## gaseous Si(vinyl), name: vinylsilicon
binary-encounter-Bethe (BEB) theory on G0W0 levels//ωB97X-D3(BJ) results
remark: not checked against measurements
Maxwell-averaged electron ionisation rate coefficient ⟨σv⟩ at T<sub>e</sub> = 2 eV: 8.6e-16 m³/s
Maxwell-averaged electron ionisation rate coefficient ⟨σv⟩ at T<sub>e</sub> = 3 eV: 4.6e-15 m³/s
Maxwell-averaged electron ionisation rate coefficient ⟨σv⟩ at T<sub>e</sub> = 5 eV: 2.1e-14 m³/s
Maxwell-averaged electron ionisation rate coefficient ⟨σv⟩ at T<sub>e</sub> = 10 eV: 8.5e-14 m³/s

## gaseous GeCl4(PMe3), name: tetrachloro(trimethylphosphine)germanium
binary-encounter-Bethe (BEB) theory on G0W0 levels//ωB97X-D3(BJ) results
remark: not checked against measurements
Maxwell-averaged electron ionisation rate coefficient ⟨σv⟩ at T<sub>e</sub> = 2 eV: 7.1e-16 m³/s
Maxwell-averaged electron ionisation rate coefficient ⟨σv⟩ at T<sub>e</sub> = 3 eV: 6.2e-15 m³/s
Maxwell-averaged electron ionisation rate coefficient ⟨σv⟩ at T<sub>e</sub> = 5 eV: 4.2e-14 m³/s
Maxwell-averaged electron ionisation rate coefficient ⟨σv⟩ at T<sub>e</sub> = 10 eV: 2.2e-13 m³/s

## gaseous AlMe2(OH), name: hydroxodimethylaluminium
binary-encounter-Bethe (BEB) theory on G0W0 levels//ωB97X-D3(BJ) results
remark: not checked against measurements
Maxwell-averaged electron ionisation rate coefficient ⟨σv⟩ at T<sub>e</sub> = 2 eV: 2.1e-16 m³/s
Maxwell-averaged electron ionisation rate coefficient ⟨σv⟩ at T<sub>e</sub> = 3 eV: 2e-15 m³/s
Maxwell-averaged electron ionisation rate coefficient ⟨σv⟩ at T<sub>e</sub> = 5 eV: 1.4e-14 m³/s
Maxwell-averaged electron ionisation rate coefficient ⟨σv⟩ at T<sub>e</sub> = 10 eV: 7.8e-14 m³/s

## gaseous SiCl2(NCMe), name: (acetonitrile)dichlorosilicon
binary-encounter-Bethe (BEB) theory on G0W0 levels//ωB97X-D3(BJ) results
remark: not checked against measurements
Maxwell-averaged electron ionisation rate coefficient ⟨σv⟩ at T<sub>e</sub> = 2 eV: 7.6e-16 m³/s
Maxwell-averaged electron ionisation rate coefficient ⟨σv⟩ at T<sub>e</sub> = 3 eV: 5.2e-15 m³/s
Maxwell-averaged electron ionisation rate coefficient ⟨σv⟩ at T<sub>e</sub> = 5 eV: 2.9e-14 m³/s
Maxwell-averaged electron ionisation rate coefficient ⟨σv⟩ at T<sub>e</sub> = 10 eV: 1.4e-13 m³/s

## gaseous Nb(OEt)4, name: tetraethoxoniobium
binary-encounter-Bethe (BEB) theory on G0W0 levels//ωB97X-D3(BJ) results
remark: not checked against measurements
Maxwell-averaged electron ionisation rate coefficient ⟨σv⟩ at T<sub>e</sub> = 2 eV: 1.3e-15 m³/s
Maxwell-averaged electron ionisation rate coefficient ⟨σv⟩ at T<sub>e</sub> = 3 eV: 8.1e-15 m³/s
Maxwell-averaged electron ionisation rate coefficient ⟨σv⟩ at T<sub>e</sub> = 5 eV: 4.8e-14 m³/s
Maxwell-averaged electron ionisation rate coefficient ⟨σv⟩ at T<sub>e</sub> = 10 eV: 2.5e-13 m³/s

## gaseous WF5(NEtMe), name: (ethylmethylamido)pentafluorotungsten
binary-encounter-Bethe (BEB) theory on G0W0 levels//ωB97X-D3(BJ) results
remark: not checked against measurements
Maxwell-averaged electron ionisation rate coefficient ⟨σv⟩ at T<sub>e</sub> = 2 eV: 1.4e-16 m³/s
Maxwell-averaged electron ionisation rate coefficient ⟨σv⟩ at T<sub>e</sub> = 3 eV: 1.7e-15 m³/s
Maxwell-averaged electron ionisation rate coefficient ⟨σv⟩ at T<sub>e</sub> = 5 eV: 1.5e-14 m³/s
Maxwell-averaged electron ionisation rate coefficient ⟨σv⟩ at T<sub>e</sub> = 10 eV: 1e-13 m³/s

## gaseous CrMe, name: methylchromium
binary-encounter-Bethe (BEB) theory on G0W0 levels//ωB97X-D3(BJ) results
remark: not checked against measurements
Maxwell-averaged electron ionisation rate coefficient ⟨σv⟩ at T<sub>e</sub> = 2 eV: 7.5e-16 m³/s
Maxwell-averaged electron ionisation rate coefficient ⟨σv⟩ at T<sub>e</sub> = 3 eV: 4.1e-15 m³/s
Maxwell-averaged electron ionisation rate coefficient ⟨σv⟩ at T<sub>e</sub> = 5 eV: 1.9e-14 m³/s
Maxwell-averaged electron ionisation rate coefficient ⟨σv⟩ at T<sub>e</sub> = 10 eV: 7.7e-14 m³/s

## gaseous Mn(O2CH)2, name: bis(formato)manganese
binary-encounter-Bethe (BEB) theory on G0W0 levels//ωB97X-D3(BJ) results
remark: not checked against measurements
Maxwell-averaged electron ionisation rate coefficient ⟨σv⟩ at T<sub>e</sub> = 2 eV: 1.5e-16 m³/s
Maxwell-averaged electron ionisation rate coefficient ⟨σv⟩ at T<sub>e</sub> = 3 eV: 1.5e-15 m³/s
Maxwell-averaged electron ionisation rate coefficient ⟨σv⟩ at T<sub>e</sub> = 5 eV: 1.2e-14 m³/s
Maxwell-averaged electron ionisation rate coefficient ⟨σv⟩ at T<sub>e</sub> = 10 eV: 7.3e-14 m³/s

## gaseous Ir(NH2)2, name: diamidoiridium
binary-encounter-Bethe (BEB) theory on Hartree-Fock orbitals with an ωB97M-V threshold results
remark: not checked against measurements
Maxwell-averaged electron ionisation rate coefficient ⟨σv⟩ at T<sub>e</sub> = 2 eV: 4.5e-16 m³/s

## gaseous La(NH2)(NMe2)2, name: amidobis(dimethylamido)lanthanum
binary-encounter-Bethe (BEB) theory on G0W0 levels//ωB97X-D3(BJ) results
remark: not checked against measurements
Maxwell-averaged electron ionisation rate coefficient ⟨σv⟩ at T<sub>e</sub> = 2 eV: 1.7e-15 m³/s
Maxwell-averaged electron ionisation rate coefficient ⟨σv⟩ at T<sub>e</sub> = 3 eV: 9.7e-15 m³/s
Maxwell-averaged electron ionisation rate coefficient ⟨σv⟩ at T<sub>e</sub> = 5 eV: 4.9e-14 m³/s
Maxwell-averaged electron ionisation rate coefficient ⟨σv⟩ at T<sub>e</sub> = 10 eV: 2.2e-13 m³/s

## gaseous HfO, name: hafnium monoxide
binary-encounter-Bethe (BEB) theory on G0W0 levels//ωB97X-D3(BJ) results
remark: not checked against measurements
Maxwell-averaged electron ionisation rate coefficient ⟨σv⟩ at T<sub>e</sub> = 2 eV: 9.1e-16 m³/s
Maxwell-averaged electron ionisation rate coefficient ⟨σv⟩ at T<sub>e</sub> = 3 eV: 4.7e-15 m³/s
Maxwell-averaged electron ionisation rate coefficient ⟨σv⟩ at T<sub>e</sub> = 5 eV: 2e-14 m³/s
Maxwell-averaged electron ionisation rate coefficient ⟨σv⟩ at T<sub>e</sub> = 10 eV: 7.3e-14 m³/s

## gaseous GaH(OH)2, name: hydridodihydroxogallium
binary-encounter-Bethe (BEB) theory on G0W0 levels//ωB97X-D3(BJ) results
remark: not checked against measurements
Maxwell-averaged electron ionisation rate coefficient ⟨σv⟩ at T<sub>e</sub> = 2 eV: 9.4e-17 m³/s
Maxwell-averaged electron ionisation rate coefficient ⟨σv⟩ at T<sub>e</sub> = 3 eV: 9.8e-16 m³/s
Maxwell-averaged electron ionisation rate coefficient ⟨σv⟩ at T<sub>e</sub> = 5 eV: 7.5e-15 m³/s
Maxwell-averaged electron ionisation rate coefficient ⟨σv⟩ at T<sub>e</sub> = 10 eV: 4.3e-14 m³/s

## gaseous VO2F, name: fluorodioxovanadium
binary-encounter-Bethe (BEB) theory on G0W0 levels//ωB97X-D3(BJ) results
remark: not checked against measurements
Maxwell-averaged electron ionisation rate coefficient ⟨σv⟩ at T<sub>e</sub> = 2 eV: 5.5e-17 m³/s
Maxwell-averaged electron ionisation rate coefficient ⟨σv⟩ at T<sub>e</sub> = 3 eV: 6.8e-16 m³/s
Maxwell-averaged electron ionisation rate coefficient ⟨σv⟩ at T<sub>e</sub> = 5 eV: 6e-15 m³/s
Maxwell-averaged electron ionisation rate coefficient ⟨σv⟩ at T<sub>e</sub> = 10 eV: 3.9e-14 m³/s

## gaseous CH2Cl2, name: dichloromethane
binary-encounter-Bethe (BEB) theory on G0W0 levels//ωB97X-D3(BJ) results
remark: not checked against measurements
Maxwell-averaged electron ionisation rate coefficient ⟨σv⟩ at T<sub>e</sub> = 2 eV: 1.6e-16 m³/s
Maxwell-averaged electron ionisation rate coefficient ⟨σv⟩ at T<sub>e</sub> = 3 eV: 1.6e-15 m³/s
Maxwell-averaged electron ionisation rate coefficient ⟨σv⟩ at T<sub>e</sub> = 5 eV: 1.2e-14 m³/s
Maxwell-averaged electron ionisation rate coefficient ⟨σv⟩ at T<sub>e</sub> = 10 eV: 6.4e-14 m³/s

## gaseous CaF, name: calcium monofluoride
binary-encounter-Bethe (BEB) theory on G0W0 levels//ωB97X-D3(BJ) results
remark: not checked against measurements
Maxwell-averaged electron ionisation rate coefficient ⟨σv⟩ at T<sub>e</sub> = 2 eV: 2.2e-15 m³/s
Maxwell-averaged electron ionisation rate coefficient ⟨σv⟩ at T<sub>e</sub> = 3 eV: 7.9e-15 m³/s
Maxwell-averaged electron ionisation rate coefficient ⟨σv⟩ at T<sub>e</sub> = 5 eV: 2.5e-14 m³/s
Maxwell-averaged electron ionisation rate coefficient ⟨σv⟩ at T<sub>e</sub> = 10 eV: 6.9e-14 m³/s

## gaseous Cr(C6H6), name: (benzene)chromium
binary-encounter-Bethe (BEB) theory on Hartree-Fock orbitals with an ωB97M-V threshold results
remark: not checked against measurements
Maxwell-averaged electron ionisation rate coefficient ⟨σv⟩ at T<sub>e</sub> = 2 eV: 3.7e-15 m³/s
Maxwell-averaged electron ionisation rate coefficient ⟨σv⟩ at T<sub>e</sub> = 3 eV: 1.3e-14 m³/s
Maxwell-averaged electron ionisation rate coefficient ⟨σv⟩ at T<sub>e</sub> = 5 eV: 4.4e-14 m³/s
Maxwell-averaged electron ionisation rate coefficient ⟨σv⟩ at T<sub>e</sub> = 10 eV: 1.5e-13 m³/s